Simulation summary

formula & system & method & remark & r(Ge-F) at the TS, bond formed [Å] & r‡(Ge-Ge), bond cleaved in the reaction [Å] & lower bound on the imaginary frequency of the transition state [cm^-1] \\
\hline
H-terminated Ge(100)-(2×1), one H per dimer atom & etch step (*Ge)GeF3 + F(g) → *Ge• + GeF4(g) (F• breaking the last Ge-Ge back bond; once the site has reacted with 2 HF), 1.28 nm² supercell & r2SCAN+rVV10 & its electronic state is in doubt & 1.71 & 3.04 & 32 \\